First-principles data

## the reaction CH3OH* → CH3O* + H* on Sc/Si-terminated ScSi(010) (axes c < a < b)
RPBE//rev-vdW-DF2 results
energy barrier for the surface reaction from the adsorbed initial state: 0.55 eV
apparent activation energy relative to the gas-phase reactant: 0.06 eV

## the reaction Cu(CH3N(CH3)CH2C(CH3)O)(dmap)* → Cu(dmap)* + CH3N(CH3)CH2C(CH3)O* on Al/Cu-terminated η2-CuAl(001) (axes b < c < a), dmap: 1-dimethylamino-2-propoxide
RPBE//rev-vdW-DF2 results
remark: the saddle has no imaginary mode on a rigid slab
energy barrier for the surface reaction from the adsorbed initial state: 0.72 eV

## surface decomposition of SiFI3* to SiI3* + F* on the Si termination of Mo5Si3(110)
optB88-vdW//rev-vdW-DF2 results
remark: the same calculation in rev-vdW-DF2 missed its lab check; the path may rise further; only an estimate, as no saddle converged; further bonds break past the saddle
energy barrier for the surface reaction from the adsorbed initial state: 0.02 eV
apparent activation energy relative to the gas-phase reactant: -0.85 eV

## elementary step cyclo[C(C(CH)(CH3))CHCHC(CH3)(O)CHCH]* -> cyclo[C(C(CH)(CH3))CCHC(CH3)(O)CHCH]* + H* on the Ru(10-11) surface
RPBE//rev-vdW-DF2 results
energy barrier for the surface reaction from the adsorbed initial state: 0.36 eV